{"formula": "Co4CrGe4Mn7", "sg": "P-43m", "xc": "MS-PBEl", "remark": "doubtful", "electronic DOS in a window of about ±0.4 eV centered on the Fermi energy [states/eV per atom]": 0.367, "spin polarisation near the Fermi level [%]": 90.48, "highest spin magnetic moment among all atomic sites [μ_B]": 2.990}
{"formula": "FeGeHf", "sg": "P4/nmm", "xc": "optB88-vdW", "remark": "doubtful: the average over energy may be far from the value at the Fermi level itself, and can even change the other way", "electronic DOS in a window of about ±0.4 eV centered on the Fermi energy [states/eV per atom]": 0.676}
{"formula": "InIrO8Sc2", "sg": "Cmmm", "case": "neutral V_Sc center, 24 atoms/cell", "xc": "hybrid DFT (HSE06)", "electronic DOS in a window of about ±0.4 eV centered on the Fermi energy [states/eV per atom]": 0.237}
{"formula": "NbMn4In", "sg": "F-43m", "case": "Ge substituting for In, 1 in 4", "xc": "HSE12", "electronic DOS in a window of about ±0.4 eV centered on the Fermi energy [states/eV per atom]": 0.272, "spin polarisation near the Fermi level [%]": -27.91, "cell spin magnetic moment [μ_B]": 54.95, "highest spin magnetic moment among all atomic sites [μ_B]": 3.800}
{"formula": "Ag3Mg4Pd2", "sg": "P-3m1", "xc": "rev-vdW-DF2", "electronic DOS in a window of about ±0.4 eV centered on the Fermi energy [states/eV per atom]": 0.338}
{"formula": "ordered Sn0.5Ge0.5", "sg": "R3m", "xc": "hybrid DFT (HSE06)", "electronic DOS in a window of about ±0.4 eV centered on the Fermi energy [states/eV per atom]": 0.042}
{"formula": "Ir5PtW2", "sg": "Amm2", "case": "neutral V_Pt center, 32 atoms/cell", "xc": "DFT (r2SCAN)", "electronic DOS in a window of about ±0.4 eV centered on the Fermi energy [states/eV per atom]": 0.583}
{"formula": "Mo3NbSe6Te2", "sg": "P3m1", "case": "neutral V_Mo center (site 2 of 3), 36 atoms/cell", "xc": "r2SCAN+rVV10", "electronic DOS in a window of about ±0.4 eV centered on the Fermi energy [states/eV per atom]": 0.431}
{"formula": "ZnWN2", "sg": "P63mc", "xc": "WC", "electronic DOS in a window of about ±0.4 eV centered on the Fermi energy [states/eV per atom]": 0.054}
{"formula": "Au4Ba8Rh", "sg": "R-3m", "case": "neutral V_Au center (site 1 of 2), 26 atoms/cell", "xc": "hybrid DFT (HSE06)", "electronic DOS in a window of about ±0.4 eV centered on the Fermi energy [states/eV per atom]": 0.656}
{"formula": "Ba2CuIr", "sg": "R3m", "xc": "MVS", "electronic DOS in a window of about ±0.4 eV centered on the Fermi energy [states/eV per atom]": 0.650}
{"formula": "Al2NP", "sg": "P-4m2", "case": "Ge_N center, sublattice concentration 1/8", "xc": "DFT-PBEsol", "electronic DOS in a window of about ±0.4 eV centered on the Fermi energy [states/eV per atom]": 0.105}
{"formula": "NbSi2Ta2Zr", "sg": "P4mm", "xc": "GAM", "electronic DOS in a window of about ±0.4 eV centered on the Fermi energy [states/eV per atom]": 0.459}
{"formula": "Ag9Ge2O8I", "sg": "C2/m", "xc": "MS-B86bl", "electronic DOS in a window of about ±0.4 eV centered on the Fermi energy [states/eV per atom]": 0.265}
{"formula": "B2Co9Ge4", "sg": "I-42m", "case": "neutral V_B center, 30 atoms/cell", "xc": "DFT-PBEsol", "electronic DOS in a window of about ±0.4 eV centered on the Fermi energy [states/eV per atom]": 1.003, "spin polarisation near the Fermi level [%]": -20.37, "cell spin magnetic moment [μ_B]": 7.452, "highest spin magnetic moment among all atomic sites [μ_B]": 0.550}
{"formula": "Ag3Au8In2", "sg": "Cmmm", "xc": "OFR2", "electronic DOS in a window of about ±0.4 eV centered on the Fermi energy [states/eV per atom]": 0.306}
{"formula": "CaCu2GaGe", "sg": "Imm2", "case": "neutral Cu_Ge center, 25 atoms/cell", "xc": "DFT-PBEsol", "electronic DOS in a window of about ±0.4 eV centered on the Fermi energy [states/eV per atom]": 0.420}
{"formula": "Hf3PAs", "sg": "Cmcm", "xc": "MS0", "electronic DOS in a window of about ±0.4 eV centered on the Fermi energy [states/eV per atom]": 0.520}
{"formula": "N2TiW", "sg": "P3m1", "case": "neutral V_Ti center (site 2 of 2), 32 atoms/cell", "xc": "rev-vdW-DF2", "electronic DOS in a window of about ±0.4 eV centered on the Fermi energy [states/eV per atom]": 0.494}
{"formula": "Y2Ir2O7", "sg": "Fd-3m", "case": "S substituting for O (next to 2 Ir), 1 in 28", "xc": "DFT (r2SCAN)", "electronic DOS in a window of about ±0.4 eV centered on the Fermi energy [states/eV per atom]": 0.429}
{"formula": "Ge3InIr4Sr2", "sg": "C222", "case": "Cu_Ge center (4-fold site), sublattice concentration 1/9", "xc": "hybrid DFT (HSE06)", "electronic DOS in a window of about ±0.4 eV centered on the Fermi energy [states/eV per atom]": 0.309}
{"formula": "Y2SnC", "sg": "R-3m", "xc": "SCAN+rVV10", "electronic DOS in a window of about ±0.4 eV centered on the Fermi energy [states/eV per atom]": 0.269}
{"formula": "NbSe2", "sg": "P63/mmc", "case": "V substituting for Nb (site 1 of 2), 1 in 12", "xc": "HSE06+D3(BJ)", "electronic DOS in a window of about ±0.4 eV centered on the Fermi energy [states/eV per atom]": 0.347, "spin polarisation near the Fermi level [%]": -30.46, "cell spin magnetic moment [μ_B]": 2.843, "highest spin magnetic moment among all atomic sites [μ_B]": 1.914}
{"formula": "CaCu4Ni2", "sg": "I4/mmm", "xc": "WC", "electronic DOS in a window of about ±0.4 eV centered on the Fermi energy [states/eV per atom]": 0.668}